Calculated properties

## rutile SnO<sub>2</sub> (P4<sub>2</sub>/mnm), N<sub>O</sub>, charge -1, atom: Sn with 1 N at 2.01 Å and 5 O at 2.09 to 2.10 Å, 2.0 Å from the defect
PBEsol ΔSCF on r2SCAN geometries results
remark: such values missed their lab check, which had only other elements
Sn 3d core-electron binding energy shift (ΔCEBE) relative to the pristine lattice: -0.81 eV

## zinc-blende SiGe (F-43m), Sn on Ge's site next to interstitial F, an ordered alloy, charge +1, atom: Sn with 1 F at 2.13 Å and 3 Si at 2.50 to 2.52 Å, part of the defect
r2SCAN ΔSCF results
remark: such values missed their lab check, which had only other elements; the reference defect: metastable, as the same atoms form a lower defect; one k-point can split like atoms by about 0.3 eV
Sn 3d BE shift referenced to the tin-on-germanium defect with charge 0: 1.03 eV
initial-state contribution to the Sn 3d core-level shift relative to substitutional Sn on the Ge site in charge state 0: 0.97 eV
core-hole screening contribution to the Sn 3d binding-energy shift with respect to substitutional Sn_Ge with charge 0: 0.06 eV

## Si-I, Sn<sub>Si</sub>–H<sub>i</sub>, charge +1, atom: Sn with 1 H at 1.85 Å and 3 Si at 2.50 to 2.52 Å, part of the defect
HSE06 ΔSCF on r2SCAN geometries results
remark: such values missed their lab check, which had only other elements; one k-point can split like atoms by about 0.3 eV
Sn 3d BE shift referenced to the tin-on-silicon defect with charge 0: 1.08 eV

## cubic diamond (C), Sn<sub>C</sub>–Vac<sub>C</sub>, charge -2, atom: Sn with 14 C at 2.08 to 2.70 Å, part of the defect
PBEsol ΔSCF on r2SCAN geometries results
remark: such values missed their lab check, which had only other elements
Sn 3d BE shift referenced to the tin-on-carbon defect with charge 0: -2.61 eV